According to PBEsol on r2SCAN geometries, Al on Ta's site (0.3 Å outside the electrode's outer plane; nearest its centre are Al at 0.0 Å, O at 1.8 Å and N at 1.8 Å) in a stack of TaN(001)/a-Al2O3/TaN(001) MIM structure with 4.8 added oxygen atoms per nm² (remark: atoms' shifts narrowly missed their lab check; one small model of the interface; the stack has a lower, rebuilt form) has a defect-induced Ta 4f core-level binding-energy shift without final-state effects, for an individual atom 2.9 Å from the defect centre of 0.08 eV, a defect-induced Al 2p core-level binding-energy shift without final-state effects, for an individual atom 3.0 Å from the defect centre of 0.12 eV, an initial-state ΔBE(Ta 4f) due to the defect (single atom, 3rd highest ΔBE of 3 site types 3.1 Å from defect center) of -0.28 eV, an initial-state Ta 4f core-level shift (CLS) in binding energy due to the defect for a single atom at 3.1 Å from its centre (2nd highest in value of 3 inequivalent sites there) of 0.04 eV, a defect-induced chemical shift of the tantalum 4f binding energy (initial state, one atom, highest value among 3 environments at 3.1 Å from the defect centre) of 0.26 eV and a defect-induced O 1s core-level binding-energy shift without final-state effects, for an individual atom 3.1 Å from the defect centre of -0.16 eV.